With DFT (r2SCAN), we obtain for InSb2S4I (space group C2/m, no. 12) (temperature: 300, carriers: holes, doping: 19) an AMSET hole mobility along the second-best axis at 300 K of 5 cm²/Vs, a Fröhlich scattering fraction for holes in the impurity-free crystal at 300 K of 97 %, an intrinsic hole–polar-phonon scattering rate at 300 K of 203.3 per ps, an AMSET-calculated mobility at 300 K for a hole concentration of 10¹⁹ cm⁻³ of 8 cm²/Vs, a σ (p = 10¹⁹ cm⁻³, 300 K, AMSET) of 13 S/cm and a (S²σ)_max for hole doping along the highest-PF axis (AMSET, T = 300 K) of 19.5 μW/(cm K²).